DFT results

[r²SCAN, calibrated] iron nickel phosphide (Fe₃NiP₄) (space group #6), element: Fe: isomer shift of ⁵⁷Fe = 0.29 mm/s